Simulation summary

We ran r2SCAN on intermetallic TaMoCuAl₅ [#123] ((001)-plane biaxial strain: -2%) and found that its out-of-plane strain normal to (001) is 0.938 %.

When Ti₄CN [#119] ((001)-plane biaxial strain: -1%) is calculated with PBEsol, the out-of-plane strain normal to (001) is 0.559 %.